crystal	space group	system	measured	theory	remark	result
NaIn4I5	R-3m, #166	ε_biax = +2.4% in the (0001) plane	-	HSE06	-	calculated minimum direct band gap 2.111 eV
RbCuGeF6	P312, #149	-	-	BEEF-vdW	-	V/N 18.3 Å^3/atom
Co4RuNi	P-6m2, #187	-	-	LDA	doubtful: it includes the strain energy of another functional's geometry	E_form 0.12 eV atom⁻¹
Sc2TeN	P4/mmm, #123	-	-	r2SCAN	-	elastic modulus C13 34.11 GPa; elastic modulus C33 231.6 GPa; elastic modulus C44 42.77 GPa; Poisson's ratio (Voigt–Reuss–Hill average) 0.234; polycrystalline longitudinal elastic wave velocity v_l 6.036 km/s; polycrystalline transverse sound velocity 3.555 km/s
MoPt4Ni3	I4/mmm, #139	under 1.5 GPa pressure	-	GAM	-	density of states N(E) averaged over approximately E_F ± 0.2 eV 1.352 states/eV per atom
CuNCO	Cm	+1.2% uniaxial strain along [010]	-	r2SCAN	-	calculated bandgap 2.47 eV
SrB2PtO6	R-3, #148	-	-	LDA	-	effective mass of electrons 2.53 m_0
CsAuMnTe2	Cmme, #67	magnetic configuration: parallel	-	PBEsol	-	length of lattice vector a 6.570 angstrom; b-axis lattice constant 14.89 angstrom; cell parameter along the c axis 6.766 angstrom; mass per unit volume 6.424 g/cm³; mean nearest-neighbor separation 2.874 angstrom
LaCoIn5	P4/mmm, #123	+0.75% shear deformation between [100] and [001]	-	PET-OMat-S (machine-learned potential)	-	strain energy 0.138 meV per atom; shear stress τ 0.248 GPa
HfSb	Fm-3m, #225	-	-	BEEF-vdW	-	density of states N(E) averaged over approximately E_F ± 0.2 eV 0.607 states/eV per atom; average electron speed at the Fermi level 6.680 10⁵ m/s
KSmSe2	R-3m, #166	-	-	PBEsol	-	E_form -1.60 eV atom⁻¹
rocksalt gallium phosphide	Fm-3m, #225	-	GaP (F-43m): bulk modulus = 89.3 GPa	HSE06	-	compression modulus 102 GPa
ScTiMn2Cu8Ga4	I4/mmm, #139	-	-	r2SCAN	-	density of states N(E) averaged over approximately E_F ± 0.4 eV 0.309 states/eV per atom; spin polarisation in the vicinity of the Fermi level 3.88 %; largest atomic spin magnetic moment 3.914 Bohr magnetons
ZnMn2SnO6	R3, #146	antiferromagnetic order between adjacent (0001) planes	-	PBEsol	-	largest atomic spin magnetic moment 3.870 Bohr magnetons; energy relative to the FM-initialized state -27.13 meV per Mn atom
Ta2Ru4CoNi	P4/mmm	-1% uniaxial strain along [001]	-	PBEsol	-	density of states N(E) averaged over approximately E_F ± 0.2 eV 1.024 states/eV per atom; uniaxial stress σ (positive in tension) -1.808 GPa
Ba2CaTaO6	C2/m, #12	ε_biax = -0.5% in the (001) plane	-	PBEsol	-	density of states N(E) averaged over approximately E_F ± 0.2 eV 0.964 states/eV per atom; strain energy 0.437 meV per atom; average of the two in-plane principal stresses (tension taken as positive) -0.817 GPa
Cs2Li4WO6	P-3m1, #164	-	-	r2SCAN	-	effective mass of electrons 1.23 m_0
oxygen difluoride	Pnma, #62	under 4 GPa pressure	-	r2SCAN	-	calculated bandgap 2.94 eV
MgAgAlSe3	Cc, #9	-	-	SevenNet-l3i5+D3(BJ) (machine-learned potential)	-	G_H 14.01 GPa; E_VRH 38.61 GPa; Γ-point frequency of the computational cell's topmost phonon branch 382.9 1/cm; relative energy vs. the Cm ordering with 71% heteroatomic pairs -8.134 meV per atom; Poisson's ratio (Voigt–Reuss–Hill average) 0.378; polycrystalline longitudinal elastic wave velocity v_l 4.022 km/s
Nb4CoPtAl6	P-3m1, #164	ε_biax = -2.4% in the (0001) plane	-	r2SCAN	-	length of lattice vector a 5.032 angstrom; cell parameter along the c axis 8.011 angstrom; mass per unit volume 7.444 g/cm³; mean nearest-neighbor separation 2.584 angstrom; shortest Al–neighbor distance in the first coordination shell 2.424 angstrom; longest Al bond length in the first coordination shell 3.002 angstrom
ScBiO4	Cmmm	-0.5% biaxial strain in the (010) plane	-	vdW-DF3-opt1	-	calculated minimum direct band gap 0.208 eV
VMo2PtTe8	P2/m	-	-	r2SCAN+rVV10	-	V/N 26.6 Å^3/atom
Mg5Se4Te	R3m	-	-	PBEsol	-	effective mass of electrons 0.18 m_0
Ta2TiMo5	I4/mmm, #139	-	-	MS-PBEl	-	V/N 16.0 Å^3/atom